Calculated properties

Crystal & Symmetry & System & Theory & Remark & Result & experiment \\
\hline
orthorhombic NaLi2Se2S7 & Imm2 & - & PBEsol+D3(BJ) & doubtful: it includes the strain energy of another functional's geometry & energy of mixing from NaLi2Se9 and NaLi2S9 in the Imm2 structure 7.822 meV/atom & - \\
YPb2 & Cmcm & +1.5% biaxial strain in the (100) plane, other dimensions held & HSE06 hybrid DFT & - & density of states within about 0.2 eV of the Fermi level 0.468 states/eV per atom & - \\
SrCaBr2 & R-3m & - & DFT (PBEsol) & without LO-TO splitting & highest zone-center phonon frequency 161 cm-1 & - \\
orthorhombic V3CN2 & Immm & - & HSE06 hybrid DFT & - & density of states within about 0.2 eV of the Fermi level 0.540 states/eV per atom & - \\
trigonal In5AlAs6 & P3m1 & - & PET-MAD-S 1.6+D3(BJ) (machine-learned potential) & without LO-TO splitting & highest zone-center phonon frequency 369 cm-1 & - \\
tetragonal CoRh2Ni & I-4m2 & same cell size and shape as CoRh2Pt & AM05 & - & density of states within about 0.2 eV of the Fermi level 1.882 states/eV per atom; mean Fermi velocity 2.039 10⁵ m/s; spin polarisation near the Fermi level -15.81 %; largest spin moment on one atom 1.930 μB & - \\
rhombohedral MgZnSe2 & R3m & (0001)-plane biaxial strain: -2.4% & PBEsol+U & - & energy relative to the unstrained cell 9.377 meV/atom; mean in-plane stress, positive in tension -2.622 GPa & - \\
MgPt2Si2 & C2/m & - & AM05 & - & volume 16 Å³/atom & - \\
tetragonal Al2GeS & I-42d & - & r2SCAN meta-GGA & - & volume 22 Å³/atom & - \\
MgPb3Ga4O10 & P1 & - & DFT (PBEsol) & - & shear modulus (Hill average) 30.66 GPa; Young's modulus (Hill average) 78.54 GPa; Poisson's ratio (Hill average) 0.281; longitudinal speed of sound in a polycrystal 3.831 km/s; transverse speed of sound in a polycrystal 2.115 km/s & - \\
monoclinic Y2ScPt6Pd3 & C2/m & - & HSE06 hybrid DFT & - & formation energy -1.1 eV/atom & - \\
trigonal LiRhS2 & P-3m1 & - & r2SCAN meta-GGA & - & mean electron effective mass 0.60 m_e & - \\
hexagonal TiMo4AlC2 & P-6m2 & same cell size and shape as TiNb4AlC2 & WC & - & density of states within about 0.2 eV of the Fermi level 0.748 states/eV per atom & - \\
Si & C2/m & - & HISS & - & computed band gap 1.0 eV & Si (diamond, Fd-3m): band gap = 1.11 eV (298 K) \\
monoclinic CdMg2Zn2S2Te3 & Cm & - & PET-OMAD-S+D3(BJ) (machine-learned potential) & - & formation energy -0.7 eV/atom & - \\
Sn2Ge3S2Se3 & R3m & - & DFT (PBEsol) & doubtful: it relaxed to a cell whose proportions differ from the given one's by over 8% & lowest optical phonon at the zone centre (negative if imaginary) 19.24 cm⁻¹ & - \\
4H-germanium & P6_3/mmc & -2.4% uniaxial deformation along [11-20], cell otherwise fixed & GFN1-xTB (tight binding) & - & energy relative to the unstrained cell 5.403 meV/atom; uniaxial stress, positive in tension -3.055 GPa & - \\
CdAlSbTe & R3m & - & r2SCAN meta-GGA & - & formation energy -0.4 eV/atom & - \\
orthorhombic TiIrPtNi & Pmmm & - & DFT (PBEsol) & without LO-TO splitting & highest zone-center phonon frequency 234 cm-1 & - \\
tetragonal WRu3In2 & P4/mmm & - & PET-OMat-S (machine-learned potential) & - & elastic constant C44 89.63 GPa; Poisson's ratio (Hill average) 0.325; longitudinal speed of sound in a polycrystal 4.814 km/s; transverse speed of sound in a polycrystal 2.453 km/s; elastic Debye temperature 322.7 K & - \\
rhombohedral Nb2AlC & R-3m & +3% biaxial strain in (0001), no Poisson relaxation & HSE06 hybrid DFT & - & computed band gap 0.0 eV & unstrained Nb2AlC (MAX phase, P63/mmc): band gap = 0 eV (a metal, no gap) \\
monoclinic Ag5H4F & C2/m & - & DFT (PBEsol) & - & volume 11 Å³/atom & - \\
trigonal CaScCu2Si2 & P-3m1 & same cell size and shape as CaScCu2Ge2 & DFT (PBEsol) & without LO-TO splitting & highest zone-center phonon frequency 317 cm-1 & - \\
orthorhombic AuPd & Pmmn & - & r2SCAN meta-GGA & - & bulk modulus 169 GPa & - \\